Simulation summary

Compound	Symmetry	Method	Result
CeTcPH	No. 129	DFT (r2SCAN)	cerium site moment 0.83 Bohr magnetons; technetium site moment -0.08 Bohr magnetons
Hf<sub>2</sub>RuB<sub>2</sub>	No. 127	DFT (r2SCAN)	ruthenium site moment 0.11 Bohr magnetons
NbNi6Zn	P4/mmm	DFT (r2SCAN)	niobium site moment -0.05 Bohr magnetons
Sc2Mn5AlB2	P4/mbm	DFT (r2SCAN)	scandium site moment -0.35 Bohr magnetons; aluminum site moment -0.11 Bohr magnetons; boron site moment -0.25 Bohr magnetons
Ni<sub>5</sub>Ir<sub>2</sub>GaSi<sub>2</sub>	No. 127	DFT (r2SCAN)	iridium site moment 0.08 Bohr magnetons
RhIrPt6	C2/m	DFT (r2SCAN)	rhodium site moment 0.87 Bohr magnetons; iridium site moment 0.39 Bohr magnetons
YbB<sub>2</sub>O<sub>4</sub>Cl	No. 2	DFT (r2SCAN)	ytterbium site moment 0.90 Bohr magnetons; chlorine site moment 0.06 Bohr magnetons
SrCoRuO<sub>5</sub>	No. 15	r2SCAN+U	cobalt site moment 2.71 Bohr magnetons; ruthenium site moment -1.45 Bohr magnetons
Ti<sub>5</sub>Fe<sub>4</sub>Co	No. 123	DFT (r2SCAN)	cobalt site moment 1.33 Bohr magnetons
Rb2Mn3Br8	R-3m	r2SCAN+U+rVV10	manganese site moment 4.57 Bohr magnetons
Cr<sub>4</sub>ZnGeC<sub>2</sub>	No. 187	DFT (r2SCAN)	zinc site moment -0.04 Bohr magnetons; germanium site moment 0.11 Bohr magnetons
Li<sub>3</sub>MnU<sub>3</sub>S<sub>8</sub>	No. 166	DFT (r2SCAN)	manganese site moment 4.36 Bohr magnetons; uranium site moment 2.16 Bohr magnetons
Ti<sub>2</sub>MnPd<sub>9</sub>	No. 123	DFT (r2SCAN)	titanium site moment -0.06 Bohr magnetons; manganese site moment 4.22 Bohr magnetons
ZrNiRuAl	F-43m	DFT (r2SCAN)	nickel site moment 0.44 Bohr magnetons; ruthenium site moment 0.20 Bohr magnetons
LiMn<sub>2</sub>TiO<sub>6</sub>	No. 1	r2SCAN+U	titanium site moment 0.05 Bohr magnetons
NaTl<sub>2</sub>CrBr<sub>6</sub>	No. 14	r2SCAN+U+rVV10	chromium site moment 2.90 Bohr magnetons